crystal  space group  system  theory  remark  result
Ge$_{6}$Si$_{5}$C  Pmm2, orthorhombic  aluminum substituting for silicon (site 2 of 5), 1/20 substitution  DFT (LDA)  -  electronic density of states near the Fermi level (within about 0.4 eV) 0.100 states/eV per atom
Al$_{3}$AsP$_{2}$  Cc, monoclinic  -  GFN1-xTB (tight binding)  -  Voigt–Reuss–Hill shear modulus 35.35 GPa; polycrystalline Young's modulus (Hill) 90.67 GPa; maximum phonon frequency at Γ (simulation cell) 401.3 cm-1; ΔE$_{mix}$ vs. F$\bar{4}$3m AlAs and F$\bar{4}$3m AlP -27.21 meV atom⁻¹; Poisson's ratio (Voigt–Reuss–Hill average) 0.282; calculated Vickers hardness (empirical relation) 5.338 GPa
Co$_{2}$FeGe$_{2}$  Pmma, orthorhombic  zinc substituting for cobalt (11-fold site), 1/12 substitution  DFT-PBEsol  doubtful: it relaxed to a cell whose proportions differ from the given one's by over 8%  electronic density of states near the Fermi level (within about 0.4 eV) 0.812 states/eV per atom; DOS spin polarization near E$_{F}$ -30.38 %; total magnetization of the cell 14.41 Bohr magnetons; largest single-site spin moment (m$_{max}$) 2.230 Bohr magnetons
ZrRb$_{2}$Br$_{3}$Cl$_{3}$  Fmm2, orthorhombic  -  SevenNet-0 (machine-learned potential)  -  volume per atom 34.5 Å³ per atom
(110)-oriented InSc$_{2}$Mg surface  Pmmm, orthorhombic  film 5.2 angstroms in thickness  DFT-PBEsol  -  work function Φ 3.78 eV
CoO8Cl2  R-3  sheet, 1 layer  r²SCAN+rVV10  -  cleavage energy E$_{cl}$ 0.20 J/m²
MgZr6N  P-1  neutral Zr vacancy (14-fold site), 24-atom cell  DFT (r2SCAN)  -  electronic density of states near the Fermi level (within about 0.4 eV) 0.912 states/eV per atom
TiAl3-type Pd$_{3}$Ta  -  rhenium substituting for palladium (site 2 of 2), 16.7% Re doping  HSE12s  -  electronic density of states near the Fermi level (within about 0.4 eV) 0.607 states/eV per atom
InAg$_{2}$Au$_{3}$  Pmmn, orthorhombic  -  DFT (r2SCAN)  -  enthalpy of formation -0.10 eV per atom
CuAg$_{4}$  Pmmm, orthorhombic  -  DFT-PBEsol  -  volume per atom 15.7 Å³ per atom
(100)-oriented CdMgSSe surface  Pmn2$_{1}$, orthorhombic  film 10.4 angstroms in thickness  HSEsol  -  electron affinity (EA) 3.63 eV
Al$_{6}$Cu$_{2}$CoRh  P3m1, trigonal  -  r²SCAN+rVV10  -  electronic density of states near the Fermi level (within about 0.4 eV) 0.331 states/eV per atom
Po$_{2}$Bi$_{2}$S  R$\bar{3}$m, rhombohedral  atomically thin sheet, 1 layer thick  DFT (LDA)  -  electron affinity (EA) 4.41 eV
HfAuAg  -  (110) film, about 8 Å thick  DFT-PBEsol  -  lattice constant a 4.968 Å; b-axis lattice constant 8.718 Å; mean distance to the closest neighbouring atom 2.858 Å; vertical height h between the lowest and highest atoms 5.000 Å
(100)-oriented Au$_{5}$Pd$_{4}$ surface  I4/mmm, tetragonal  film 8.5 angstroms in thickness  hybrid DFT (HSE06)  -  work function Φ 5.05 eV
Zn$_{2}$AgZr$_{3}$  P4/mmm, tetragonal  neutral zirconium-site vacancy (8-fold site), 24-atom cell, chemical potentials of the pure elements  DFT-PBEsol  -  formation energy 1.93 eV
Sn$_{5}$Si$_{3}$Ge$_{2}$  Cm, monoclinic  -  SevenNet-0 (machine-learned potential)  -  aggregate compressional wave velocity V$_{P}$ 3.703 km s⁻¹; isotropic aggregate V$_{S}$ 1.665 km s⁻¹; θ$_{D}$ from the mean sound velocity 183.8 K
(11$\bar{2}$0)-oriented Ni$_{3}$Pd$_{3}$Co surface  R3m, rhombohedral  film 5.2 angstroms in thickness  DFT-PBEsol  -  electronic density of states near the Fermi level (within about 0.2 eV) 1.519 states/eV per atom; DOS spin polarization near E$_{F}$ -74.96 %; largest single-site spin moment (m$_{max}$) 1.975 Bohr magnetons
Cr$_{2}$Mo$_{3}$W$_{3}$N$_{8}$  P3m1, trigonal  tin substituting for molybdenum (site 2 of 3), 16.7% Sn doping  OFR2  -  electronic density of states near the Fermi level (within about 0.4 eV) 0.465 states/eV per atom
Hf$_{2}$Sr$_{2}$PbBaS$_{8}$  Amm2, orthorhombic  -  HISS  doubtful  m$_{h}$* (harmonic average over directions) 0.898 m0
RbLiSnBr3Cl3  P1  -  SevenNet-l3i5+D3(BJ) (machine-learned potential)  -  isotropic aggregate V$_{S}$ 1.202 km s⁻¹; θ$_{D}$ from the mean sound velocity 127.6 K
(11$\bar{2}$0)-oriented ZnCdMg$_{2}$Te$_{4}$ surface  R3m, rhombohedral  film 4.5 angstroms in thickness  HISS  -  calculated direct band gap 3.579 eV
(110)-oriented ZnCrZr$_{2}$ surface  P4/mmm, tetragonal  film 9.2 angstroms in thickness  r²SCAN+SOC  doubtful: the reference from which the result counts may be unsound  surface energy 1.32 J/m²
Ni$_{3}$CoYb$_{2}$Si$_{4}$  C222, orthorhombic  -  MACE-MPA-0 (machine-learned potential)  -  isotropic aggregate V$_{S}$ 2.777 km s⁻¹; θ$_{D}$ from the mean sound velocity 372.1 K